Computed values

According to LDA, Ru3AgNi2Pt2 (space group I4mm, #107) has a density of states within about 0.2 eV of the Fermi level of 1.570 states/eV per atom.